{"compound": "VW2NbS8", "space_group": "Pmm2", "system": "Cl(S) center (site 3 of 4), 1 in every 16 substituted", "method": "PBE+D3(BJ)", "energy of substitution [eV]": 0.82}
{"compound": "Cd3Se2Te", "space_group": "P2_1", "system": "P(Se) center (site 1 of 2), 1 in every 8 substituted", "method": "PBEsol", "energy of substitution [eV]": 1.85}
{"compound": "VMoSTe3", "space_group": "P3m1", "system": "As substituting for Te (site 2 of 3), 1 in 12", "method": "rVV10", "energy of substitution [eV]": 0.60}
{"compound": "SiSn", "space_group": "P3m1", "system": "Bi substituting for Sn (site 1 of 3), 1 in 12", "method": "r²SCAN", "remark": "doubtful: it includes the strain energy of another functional's geometry", "energy of substitution [eV]": 1.12}
{"compound": "Ti6C5N", "space_group": "C2/m", "system": "As(C) center (site 1 of 3), 1 in every 15 substituted", "method": "SevenNet-0 (machine-learned potential)", "energy of substitution [eV]": 2.04}
{"compound": "Ba5Si3", "space_group": "P4/ncc", "system": "As(Si) center (next to 1 Si), 1 in every 12 substituted", "method": "PBEsol", "energy of substitution [eV]": -1.40}
{"compound": "CdZn2O3", "space_group": "P3m1", "system": "In(Cd) center, 1 in every 4 substituted", "method": "PBE", "energy of substitution [eV]": -0.89}
{"compound": "ZrGe3O8", "space_group": "Immm", "system": "Hf(Ge) center (site 2 of 2), 1 in every 6 substituted", "method": "PBEsol", "energy of substitution [eV]": -5.26}
{"compound": "blue gold (AuIn2)", "system": "Si(In) center, 1 in every 16 substituted", "method": "PET-MAD-S 1.6 (machine-learned potential)", "energy of substitution [eV]": 0.98}
{"compound": "ordered Hf0.25Ti0.75O2", "space_group": "Immm", "system": "Ta(Ti) center (site 2 of 2), 1 in every 9 substituted", "method": "PET-OMat-S (machine-learned potential)", "energy of substitution [eV]": 0.15}
{"compound": "ordered Cd0.5Hg0.5Te", "space_group": "P3m1", "system": "Zn(Hg) center, 1 in every 9 substituted", "method": "PBEsol", "energy of substitution [eV]": -0.44}
{"compound": "HfTa2C3", "space_group": "C2/m", "system": "vanadium-for-tantalum substitution, 1 in every 10 substituted", "method": "PBE", "energy of substitution [eV]": 0.82}